Simulation summary

When Lu$_2$ScF$_9$ (No. 148) is calculated with optB88-vdW (remark: doubtful: it includes the strain energy of another functional's geometry), the LuF$_3$–ScF$_3$ mixing energy (P$\bar{3}$m1 endmembers as reference) is 3.979 meV/atom.